hcp Ru(10-11) with an O coverage of 7.6 atoms/nm², randomly deposited and annealed, mean of 2 samples, cut with its top layer 0.34 Å above the next, 105 Å² surface cell by DFT (r2SCAN) => mean Ru-O bond length between added atoms and the substrate 2.06 Å
hcp Ru(0001) under a thin melt-quenched SiO2 layer deposited with about 4 extra O atoms per nm², layer of 42 atoms per nm², mean of 2 samples, 101 Å² surface cell by DFT (r2SCAN) (remark: a learned potential made the layer) => mean Ru-O bond length between added atoms and the substrate 2.13 Å
hcp Ru(10-10) roughened by 0.5 monolayer of its own atoms on random lattice sites and then under a thin melt-quenched RuO2 layer, layer of 42 atoms per nm², mean of 2 samples, cut with its top layer 0.78 Å above the next, 92 Å² surface cell by DFT (r2SCAN) (remark: a learned potential made the layer) => mean Ru-O bond length between added atoms and the substrate 2.09 Å, mean Ru-Ru bond length between added atoms and the substrate 2.83 Å